Simulation summary

formula & symmetry & case & functional & remark & result \\
\hline
GaN & - & point defect N_i, spin state with total moment 1 μB for defect charge 0 and 0 μB for defect charge -1 & DD-r2SCAN + one-dimensional multiphonon theory with HSE06 coupling & other routes probably dominate; such values missed their lab check badly, and real capture can be far faster & σn (direct multiphonon, 300 K, q = 0) 2e-19 cm² \\
ferroelectric orthorhombic HfO2 & - & point defect Vac_O, O site, CN = 4 (Hf), d_avg = 2.18 Å, M = 0 μB (q = 0), 1 μB (q = -1) & HISS + one-dimensional multiphonon theory with HSE06 coupling & from an extrapolated curve; such values missed their lab check badly, and real capture can be far faster & σn (direct multiphonon, 300 K, q = 0) 9.8e-15 cm² \\
ZnGaInO4 & #10 & point defect S_O, ordered-cation cell, O site, neighbours 2 Ga + 2 Zn, d_avg = 2.03 Å, M = 1 μB (q = +1), M = 0 μB (q = 0), metastable at q = 0 & DD-r2SCAN + one-dimensional multiphonon theory with HSE06 coupling & one charge is never the lowest (negative U); other routes probably dominate; depends on where the coupling is taken; such values missed their lab check badly, and real capture can be far faster & σn (direct multiphonon, 300 K, q = +1) 2e-24 cm² \\
4H-SiC & - & (H_i–N_i) defect complex, spin state with total moment 1 μB for defect charge +1 and 0 μB for defect charge 0 & HSE06 + one-dimensional multiphonon theory & such values missed their lab check badly, and real capture can be far faster & σp (direct multiphonon, 300 K, q = 0) 2.7e-15 cm²; σp (direct multiphonon, 150 K, q = 0) 3.8e-15 cm²; σp (direct multiphonon, 450 K, q = 0) 2.1e-15 cm²; direct multiphonon hole capture coefficient at 300 K for the defect in charge state 0 2.4e-08 cm³/s; Ea of the hole-capture cross-section σp(T) around 300 K (initial charge state q = 0) -0.01 eV \\
monoclinic Ga2O3 & - & point defect W_Ga, Ga site, CN = 6 (O), d_avg = 2.00 Å, M = 0 μB (q = +3), 1 μB (q = +2) & r2SCAN + one-dimensional multiphonon theory with HSE06 coupling & from an extrapolated curve; other routes probably dominate; depends on where the coupling is taken; such values missed their lab check badly, and real capture can be far faster & σn (direct multiphonon, 300 K, q = +3) 1.5e-15 cm² \\
β-Si3N4 & #176 & point defect Pt_i, spin state with total moment 1 μB for defect charge -1 and 0 μB for defect charge -2 & HSE06 + one-dimensional multiphonon theory & one charge is never the lowest (negative U); such values missed their lab check badly, and real capture can be far faster & σn (direct multiphonon, 300 K, q = -1) 5.6e-20 cm²; σn (direct multiphonon, 150 K, q = -1) 5.7e-21 cm²; σn (direct multiphonon, 450 K, q = -1) 2.1e-19 cm²; electron capture coefficient Cn at 300 K by direct multiphonon capture, initial charge state -1 7.7e-13 cm³/s; Ea of the electron capture cross section around 300 K, defect initially in charge state -1 0.08 eV \\
Si & - & (S_Si–Ni_i) defect complex, total magnetic moment 1 μB for q = +1 and 0 μB for q = 0, metastable configuration at q = +1 & r2SCAN + one-dimensional multiphonon theory with HSE06 coupling & it has rearranged away from the named sites; from an extrapolated curve; depends on where the coupling is taken; such values missed their lab check badly, and real capture can be far faster & σp (direct multiphonon, 300 K, q = 0) 6.7e-16 cm² \\